{"compound": "Sc2InN3", "space_group": "P-3m1", "system": "at 3 GPa", "method": "PBEsol", "mean electron mass [m_e]": 0.51}
{"compound": "ordered AlP0.75As0.25", "space_group": "R3m", "system": "sheared by +6.75% between the [1-100] and [0001] axes", "method": "PBE", "mean electron mass [m_e]": 0.34}
{"compound": "SnSi2O6", "space_group": "C222", "system": "pressurized to 5 GPa", "method": "PBE", "mean electron mass [m_e]": 0.65}
{"compound": "ordered WS0.5Se1.5", "space_group": "P3m1", "method": "GFN1-xTB (tight binding)", "mean electron mass [m_e]": 0.61}
{"compound": "ordered MgSn0.5Si0.5N2", "space_group": "Ama2", "method": "SCAN", "mean electron mass [m_e]": 0.22}
{"compound": "GeSi2O6", "space_group": "C2", "system": "+1% biaxial strain in the (010) plane", "method": "PBE", "mean electron mass [m_e]": 0.55}
{"compound": "In2AlAs2Sb", "space_group": "Imm2", "method": "r2SCAN", "mean electron mass [m_e]": 0.05}
{"compound": "KBiSn2O6", "space_group": "Amm2", "system": "+2% [010] uniaxial strain, lateral dimensions fixed", "method": "PBE", "mean electron mass [m_e]": 0.32}